Mg3Y2Lu2Co2 [P2/m] by OFR2 (remark: doubtful: it includes the strain energy of another functional's geometry) => energy of mixing from Mg3Y4Co2 and Mg3Lu4Co2 in the P2/m structure 9.649 meV/atom